{"formula": "BOF", "sg": "Pnma", "case": "scheme: MBD, parts: chains", "xc": "PBE+MBD", "volume calculated with PBE plus many-body dispersion (MBD) [Å³/atom]": 11.63, "binding energy of chains in PBE+MBD [meV/Å]": 101}
{"formula": "B2H5Cl", "sg": "P21/m", "case": "scheme: MBD, parts: molecules", "xc": "PBE+MBD", "volume calculated with PBE plus many-body dispersion (MBD) [Å³/atom]": 11.67, "E_latt (PBE+MBD) [kJ/mol]": 36.1}